ordered BeSe0.5Te0.5 (space group I-42d), (110) slab, 7.6 Å thick film; WC; IP 5.78 eV
WMoS3Se (space group C2/m), sheet, 3 layers; SCAN+rVV10 (remark: doubtful); IP 5.15 eV
Ga4NP2As (space group P3m1), (11-20) slab, 5.6 Å thick film; r2SCAN meta-GGA; IP 5.59 eV
Cd3ZnS3Te (space group Cm), (010) surface, 6.2 Å film; HSE06 hybrid DFT; IP 6.37 eV
Ba2HgSbBi (space group Cmc21), (100) slab, 4.9 Å thick film; DFT (PBEsol); IP 2.74 eV
NaO (space group Immm), (010) slab, 12.1 Å thick film; vdW-DF-C09; IP 3.59 eV
SrZn2F6 (space group C2/m), (010) slab, 6.0 Å thick film; HSE06 hybrid DFT; IP 8.71 eV
ZnTiF6 (space group R-3), (11-20) slab, 13.3 Å thick film; DFT-LDA; IP 8.99 eV
IrF3 (space group R-3c), (11-20) slab, 4.9 Å thick film; HSE06 hybrid DFT; IP 7.70 eV
Rb2TeBr4I2 (space group I4/m), (101) surface, 19.1 Å film; r2SCAN meta-GGA; IP 6.10 eV
β-B2O3, (010) slab, 6.9 Å thick film; HSE06 hybrid DFT; IP 9.17 eV
SrTaF7 (space group P21/m), (010) slab, 14.4 Å thick film; r2SCAN meta-GGA; IP 9.64 eV
ordered Cs0.5Rb0.5BiS2 (space group C2), (100) slab, 15.7 Å thick film; HSE06 hybrid DFT; IP 4.94 eV
AgGaP2S6 (space group C2), ultrathin sheet, 1 ML; N12-SX; IP 6.38 eV
CsKO (space group C2/m), (001) slab, 20.3 Å thick film; DFT (PBEsol); IP 1.99 eV
CuHgSI (space group Pna21), (100) slab, 10.6 Å thick film; r2SCAN+SOC; IP 5.25 eV
PtSe2 (space group R-3m), ultrathin sheet, layer count 2; r2SCAN+D3(BJ); IP 5.50 eV
Si7C (space group I-42m), (100) slab, 5.2 Å thick film; DFT (PBEsol); IP 4.37 eV
Tl2ReCl6 (space group Fm-3m), (111) slab, 22.5 Å thick film; r2SCAN meta-GGA (remark: not the ground state); IP 6.18 eV
Sr2AgO2Br (space group R-3m), (11-20) surface, 8.0 Å film; HSE12s; IP 4.97 eV
InSnBr3 (space group R-3), (10-10) slab, 4.5 Å thick film; DFT (PBEsol); IP 5.80 eV
KNaZnO2 (space group C2/c), (010) slab, 9.6 Å thick film; r2SCAN meta-GGA; IP 2.52 eV
NpSeO5, N-for-O substitution (N_{O}) (site 3 of 3) in a sheet, with 5% nitrogen; HSE06 hybrid DFT (remark: doubtful); IP 7.89 eV
LiCaBi (space group Pnma), (100) surface, 7.7 Å film; rMS-RPBEl; IP 3.43 eV